According to r2SCAN, cubic HfO2 [Fm-3m, cubic] (remark: doubtful: it includes the strain energy of another functional's geometry) has an energy relative to the Pca21 phase of 55.30 meV atom⁻¹.
According to PBE, tetragonal ZrO2 (remark: doubtful: it includes the strain energy of another functional's geometry) has an energy relative to the Pca21 phase of 14.58 meV atom⁻¹.